{"formula": "3C-SiC", "case": "Ba replacing C, q = +4, n_def = 1 × 10²⁰ cm⁻³, no scattering by free carriers", "xc": "PBEsol (partly with r2SCAN force constants) + T-matrix and Boltzmann transport", "remark": "the same calculation in r2SCAN missed its lab check on dopants that give free carriers; the defect's scattering is probably a little low; from a small supercell, whose images affect the defect strongly", "lattice thermal conductivity at 300 K (with only the defect's force-constant change) [W/(m K)]": 186}